Computed values

Crystal & Space group & Method & Remark & Enthalpy of mixing ΔH$_{mix}$ from the P3m1 end members LaScTe$_{3}$ and LaGaTe$_{3}$ [meV/atom] \\
\hline
La$_{3}$ScGa$_{2}$Te$_{9}$ & P31m & DFT (r2SCAN) & doubtful: it includes the strain energy of another functional's geometry & 1.154 \\
La$_{3}$Sc$_{2}$GaTe$_{9}$ & P31m & vdW-DF2 & doubtful: it includes the strain energy of another functional's geometry & 6.234 \\